Calculated properties

PBE0@PBE run on B1 Ga2 P3 (Imm2, orthorhombic), under 20 GPa finished: calculated band gap = 1.82 eV
r2SCAN run on Mg2CdGe3O6 (Cm) finished: calculated band gap = 1.71 eV
PBEsol run on cubic barium zirconate (Pm-3m, cubic), P4mm symmetry prior to optimization finished: density = 6.240 g/cm³, mean distance to the nearest neighbour = 2.269 Å, lattice constant a = 4.191 Å, shortest distance from Zr to another atom = 2.095 Å; vs observed: density = 6.26 g/cm³ (cubic, theoretical density), a = 4.19 Å
PET-MAD-S 1.6 (machine-learned potential) run on ordered Sn0.75Ge0.25O2 (Immm, orthorhombic), +0.75% uniaxial strain parallel to [010] finished: volume = 11.5 Å³/atom